Calculated properties

r2SCAN+SOC gives tetragonal ZrPd4Zn5 (No. 123) a density of states within about 0.2 eV of the Fermi energy of 0.385 states/eV per atom.
r²SCAN predicts that Ba6GaBiSb (P-6) has a formation energy from the elements of -0.8 eV atom⁻¹.
r2SCAN+rVV10 predicts that a sheet of Hf2PtS3Se3 (Cm) (2 layers) (remark: doubtful) has a valence band maximum below the vacuum level of 6.0 eV.
HISS predicts that the tetragonal Ba2La4As3N2(101) surface (No. 139) (4.8 Å film) has a density of states within about 0.2 eV of the Fermi energy of 0.416 states/eV per atom.
vdW-DF3-opt1 gives the tetragonal BaBiS2F(100) surface (No. 129) (4.2 Å film) (remark: doubtful: it includes the strain energy of another functional's geometry) a surface energy σ of 0.4 J m⁻².
GGA-PBEsol gives a neutral vacant O site in trigonal Ru2BiO6 (No. 162) (27-atom cell, from the pure elements) a formation energy of 2.9 eV.
r2SCAN+D3(BJ)-ATM predicts that an ultrathin sheet of monoclinic SnTeS4 (No. 10) (2 layers) has a valence band maximum below the vacuum level of 6.1 eV.
GGA-PBEsol predicts that a thin (100)-oriented layer of Ti3GaAl2 (about 8 Å thick ({112} on the underlying tetragonal axes), with In for the outermost Al) has a mean distance to the closest neighbouring atom of 2.747 Å, a vertical distance between the top and bottom atoms of 7.731 Å and a distance from a substituted site to the nearest host atom in the film of 2.826 Å.